DFT results

- AgMoSbO<sub>6</sub> (space group No. 163): r²SCAN with spin–orbit coupling spin-orbit-induced spin splitting in the valence band 0.00 meV, coefficient α of the SOC-induced valence-band spin splitting 0.00 eV Å, spin splitting of the conduction band 0.00 meV, spin-splitting strength α in the conduction band 0.00 eV Å